Calculated properties

We ran PBEsol on r²SCAN+rVV10 geometries on a zero-bias MIM junction of FE HfO₂(001) (Pca2_1) with W(110) on both sides (8 cation planes thick, bcc W strained to fit the film, abrupt single-domain model, polarization counted from cubic fluorite, with 1/2 H added for each outermost cation at its top interface, at the top electrode) (remark: the same calculation in r2SCAN+rVV10 missed its lab check; includes any change in the interface's bonding) and found that its switching-induced shift of the electron injection barrier (P away from minus toward the electrode) is -0.18 eV. We ran r²SCAN ΔSCF on a Ga atom (with a share of the trapped electrons; neighbours O at 1.84, 1.90 and 2.18 Å; H at 1.84 Å; nearest metal Ga at 2.38 Å; 1.49 Å from the defect) at an O vacancy holding one H (charge -1; as H on metal; the missing O was bonded to 2 Ga and 1 Zn; nearest metals Ga at 1.5 Å, Ga at 1.7 Å, Zn at 2.3 Å, Ga at 3.2 Å and Ga at 3.3 Å) in a-In–Ga–Zn–O with cation ratio In:Ga:Zn = 1:3:2 (remark: not checked against measurements; a learned potential made the glass; metals trap two of the electrons, and in HSE06 such forms are almost never as stable as charge +1; without the cell's charged background, about 0.2 eV higher per unit of positive charge) and found that its Ga 2p core-level binding energy shift relative to the Ga average in the defect-free film is -0.56 eV.